Si-Si cleavage by OH⁻(aq) in silicon modeled as the Si(OH)3-Si(OH)3 cluster (extra explicit waters: 3, etchant: 1 M, mechanism: associative) was studied in r²SCAN-D4/SMD//B3LYP-D4 (remark: this method missed its lab check), where its Gibbs free energy of association of the separated reactants into the reactant complex at 25 °C equals -27.4 kJ/mol, its ΔG‡(TS1) vs. separated reactants (Si–O formation, 25 °C) equals 8.9 kJ/mol, its G_rel of the 1st intermediate (adduct, T = 25 °C, referenced to separated reactants) equals -1.7 kJ/mol, its ΔG_TS2 (Si-Si breaking, T = 25 °C, relative to the free reactants) equals 37.2 kJ/mol, its ΔG of the second intermediate vs. separated reactants (bond broken, new group bound to the center, 25 °C) equals -3.8 kJ/mol and its ΔG(TS3, 2 H transfers) vs. separated reactants at 25 °C equals -10.7 kJ/mol. Within ωB97M-V/SMD//B3LYP-D4, the aqueous cleavage of the Si-Cl bond of Si(OSiH3)(OH)2-Cl (a cluster model of SiO2 with leftover Cl) by HF (extra explicit waters: 3, etchant: 1 M, mechanism: associative) (remark: this method missed its lab check) is found to have a Gibbs free energy of association of the separated reactants into the reactant complex at 25 °C of 17.1 kJ/mol. Within ωB97M-V/C-PCM//B3LYP-D4, Si–N bond cleavage by aqueous H2PO4⁻ in the silicon nitride cluster model SiH(OH)2-NHSiH3 (extra explicit waters: 3, etchant: 1 M, mechanism: associative) (remark: this method missed its lab check) is found to have a Gibbs free energy of association of the separated reactants into the reactant complex at 25 °C of -1.0 kJ/mol, a ΔG‡(TS1) vs. separated reactants (Si–O formation, 25 °C) of 58.7 kJ/mol, a ΔG of the adduct intermediate with respect to the separate reactants at 25 °C of 2.6 kJ/mol and a ΔGPC relative to isolated reactants (T = 25 °C) of -30.6 kJ/mol. Within PBE0-D3(BJ)/SMD//B3LYP-D4, the splitting of the silicon–nitrogen bond of SiF2-NH in the SiF2NH(SiH2NH) ring, a molecular model of silicon nitride, through H3O⁺-mediated acid hydrolysis in water (adduct-free direct pathway, 1 M etchant, 3 added explicit waters) (remark: this method missed its lab check) is found to have a Gibbs free energy of association of the separated reactants into the reactant complex at 25 °C of 28.2 kJ/mol and a ΔGPC relative to isolated reactants (T = 25 °C) of -107.6 kJ/mol. solution-phase Si–Cl scission by HF (halogen-etched silicon model cluster Si(SiH3)3–Cl, water as solvent) (extra explicit waters: 4, etchant: 1 M, mechanism: associative) was studied in LC-ωPBE-D3(BJ)/SMD//B3LYP-D4 (remark: this method missed its lab check), where its Gibbs free energy of association of the separated reactants into the reactant complex at 25 °C equals 27.7 kJ/mol, its ΔG‡(TS1) vs. separated reactants (Si–F formation + H transfer, 25 °C) equals 34.5 kJ/mol, its ΔG of the adduct intermediate with respect to the separate reactants at 25 °C equals 16.0 kJ/mol, its ΔG‡(TS2) with respect to the separated reactants for Si–Cl bond scission at 25 °C equals 46.6 kJ/mol and its ΔGPC relative to isolated reactants (T = 25 °C) equals -4.4 kJ/mol. the breaking of the Ge-Si bond in a cluster model of SiGe, GeH2(SiH3)-SiH3, on reaction with F⁻ in the aqueous phase (no additional explicit H2O molecules, 1 mol/L etchant, direct route without an adduct) was studied in ωB97M-V/C-PCM//B3LYP-D4 (remark: this method missed its lab check; with so few waters the separated reactants lie too high, so the etchant seems too reactive), where its Gibbs free energy of association of the separated reactants into the reactant complex at 25 °C equals 16.6 kJ/mol and its ΔGPC relative to isolated reactants (T = 25 °C) equals 87.3 kJ/mol. Within r²SCAN-D4/SMD//B3LYP-D4, Si–O bond cleavage in the low-k organosilicate cluster model Si(CH3)(OH)2–OSiH3 by two HF molecules in aqueous solution (3 additional explicit water molecules, 1 M preassociated etchant, associative pathway) (remark: this method missed its lab check) is found to have a Gibbs free energy of association of the separated reactants into the reactant complex at 25 °C of 14.5 kJ/mol. Within ωB97M-V/C-PCM//B3LYP-D4, aqueous acid attack by H3O⁺ on cluster-modeled SnO2 (SnF3-OSn(OH)3) with hydrolytic Sn-O bond rupture (explicit solvation by 3 extra waters, 1 molar etchant, hydrolytic mechanism) (remark: this method missed its lab check; includes the metal's uptake of water; the metal may hold too few waters; forms with a further bridge, which can be much lower, were left out) is found to have a Gibbs free energy of association of the separated reactants into the reactant complex at 25 °C of -159.9 kJ/mol, a G_rel(TS) referenced to separated reactants, Sn-O bond cleavage plus H transfer, 25 °C of -86.9 kJ/mol and a ΔGPC relative to isolated reactants (T = 25 °C) of -115.7 kJ/mol. Within PBE0-D3(BJ)/SMD//B3LYP-D4, H3O⁺-mediated hydrolysis of the Si–C bond of the SiC or SiCO model cluster SiF3-CH2Si(OH)3 in water (extra explicit waters: 3, etchant: 1 M, mechanism: associative) (remark: this method missed its lab check; probably too high, as the hydronium must stay beside the bond) is found to have a Gibbs free energy of association of the separated reactants into the reactant complex at 25 °C of 26.9 kJ/mol, a ΔG‡(TS1) vs. separated reactants (Si–O formation + H transfer, 25 °C) of 108.3 kJ/mol, a ΔG of the adduct intermediate with respect to the separate reactants at 25 °C of 69.3 kJ/mol, a ΔG_TS2 relative to the free reactants (Si-C breaking with H transfer, T = 25 °C) of 177.4 kJ/mol and a ΔGPC relative to isolated reactants (T = 25 °C) of -37.0 kJ/mol. aqueous acid attack by H3O⁺ on cluster-modeled SiGe (Ge(OH)3-SiH3) with hydrolytic Ge-Si bond rupture (reactants plus 3 explicit H2O, etchant conc. 1 M, dissociative mechanism) was studied in ωB97M-V/SMD//B3LYP-D4 (remark: this method missed its lab check; probably too high, as the hydronium must stay beside the bond), where its Gibbs free energy of association of the separated reactants into the reactant complex at 25 °C equals 19.8 kJ/mol, its Gibbs energy of the first transition state relative to the separated reactants, Ge-Si breaks and H transfer, 25 °C equals 231.9 kJ/mol, its G_INT − ΣG(isolated reactants) at 25 °C for the bond-broken intermediate with the vacated site unoccupied equals 166.3 kJ/mol and its ΔGPC relative to isolated reactants (T = 25 °C) equals 21.2 kJ/mol. aqueous Ta–N bond cleavage by H2O in TaO(OH)2-NHTaO(OH)2 (oxidized Ta nitride surface cluster) (extra explicit H2O: 3, medium: pure water, reaction: hydrolysis) was studied in LC-ωPBE-D3(BJ)/SMD//B3LYP-D4 (remark: this method missed its lab check; includes the metal's uptake of water; the metal may hold too few waters; forms with a further bridge, which can be much lower, were left out), where its Gibbs free energy of association of the separated reactants into the reactant complex at 25 °C equals -129.6 kJ/mol, its ΔG(separated reactants → TS) at 25 °C for Ta–N rupture equals -81.1 kJ/mol and its ΔGPC relative to isolated reactants (T = 25 °C) equals -171.0 kJ/mol. the Si(CH3)2-O Si-O bond of the ring Si(CH3)2O(SiH2O)3 (a low-k organosilicate cluster model) cleaved by HF in water (extra explicit waters: 3, etchant: 1 M, mechanism: associative) was studied in ωB97M-V/SMD//B3LYP-D4 (remark: this method missed its lab check), where its Gibbs free energy of association of the separated reactants into the reactant complex at 25 °C equals 33.7 kJ/mol, its ΔG of the adduct intermediate with respect to the separate reactants at 25 °C equals 95.3 kJ/mol and its ΔGPC relative to isolated reactants (T = 25 °C) equals 20.0 kJ/mol. the breaking of the Ta-O bond in a cluster model of Ta2O5, TaO(OH)2-OTaO(OH)2, on reaction with F⁻ in the aqueous phase (explicit solvation by 2 further H2O, 1 mol dm⁻³ etchant, mechanism in which the metal first coordinates the new ligand) was studied in PBE0-D3(BJ)/SMD//B3LYP-D4 (remark: this method missed its lab check; includes the metal's uptake of water; the metal may hold too few waters; forms with a further bridge, which can be much lower, were left out), where its Gibbs free energy of association of the separated reactants into the reactant complex at 25 °C equals -47.5 kJ/mol, its ΔG‡(TS1) vs. separated reactants (Ta–F formation, 25 °C) equals -27.1 kJ/mol, its G(intermediate) − G(separated reactants) at 25 °C (bond intact, new non-aqua ligand on the metal) equals -76.1 kJ/mol and its ΔGPC relative to isolated reactants (T = 25 °C) equals -42.2 kJ/mol. the aqueous Si(OSiH3)(NH2)2-NHSiH3 + H3PO4 + H3O⁺ reaction (Si–N cleavage, silicon oxynitride cluster model) (3 additional explicit water molecules, 1 M preassociated etchant, associative pathway) was studied in r²SCAN-D4/SMD//B3LYP-D4 (remark: this method missed its lab check), where its Gibbs free energy of association of the separated reactants into the reactant complex at 25 °C equals -15.6 kJ/mol, its ΔG‡(TS1) vs. separated reactants (Si–O formation, 25 °C) equals -9.3 kJ/mol, its G_rel of the 1st intermediate (adduct, T = 25 °C, referenced to separated reactants) equals -74.2 kJ/mol, its Gibbs energy at 25 °C of the second transition state, where the silicon–oxygen bond forms, referenced to infinitely separated reactants equals -36.5 kJ/mol, its ΔG(IM2) relative to isolated reactants (adduct, T = 25 °C) equals -63.5 kJ/mol and its ΔG(TS3, H transfer) vs. separated reactants at 25 °C equals -65.6 kJ/mol. Within LC-ωPBE-D3(BJ)/SMD//B3LYP-D4, the aqueous cleavage of the Al-O bond of Al(OH)2(H2O)-OSi(OH)3 (a cluster model of a silicate of Al) by HF2⁻ (3 further explicit waters, etchant at 1 mol/L, a path on which the metal first binds the new group) (remark: this method missed its lab check; includes the metal's uptake of water; the metal may hold too few waters; forms with a further bridge, which can be much lower, were left out) is found to have a Gibbs free energy of association of the separated reactants into the reactant complex at 25 °C of -20.3 kJ/mol. the aqueous cleavage of the Ge-O bond of Ge(GeH3)(OH)2-OGeH3 (a cluster model of germanium's native oxide) by HF (3 further explicit waters, etchant at 1 mol/L, associative path) was studied in r²SCAN-D4/SMD//B3LYP-D4 (remark: this method missed its lab check), where its Gibbs free energy of association of the separated reactants into the reactant complex at 25 °C equals 14.1 kJ/mol, its ΔG‡(TS1) vs. separated reactants (Ge–F formation, 25 °C) equals 52.6 kJ/mol, its G_rel of the 1st intermediate (adduct, T = 25 °C, referenced to separated reactants) equals 17.0 kJ/mol, its ΔG(IM2) relative to isolated reactants (adduct, T = 25 °C) equals 39.1 kJ/mol, its G_rel of the 3rd intermediate (adduct, T = 25 °C, zero at isolated reactants) equals 18.1 kJ/mol and its free energy of the Ge–O bond-breaking transition state TS4 relative to the isolated reactants at 25 °C equals 21.8 kJ/mol.